[r2SCAN on HSE06 geometries] zinc-blende GaAs (F-43m), N on As's site next to interstitial H, charge 0, spin 1/2, about C3v symmetry, nucleus: As with 4 Ga at 2.45 to 2.48 Å, 8.4 Å from the atom with the most spin, mean of 6 alike (remark: the isotropic part lacks core polarization; in a test radical the isotropic part was over 25% off the all-electron value): ⁷⁵As isotropic hyperfine coupling constant a_iso = 4.29 MHz, ⁷⁵As dipolar hyperfine coupling A_dip (A∥ = A_iso + 2A_dip) = 0.35 MHz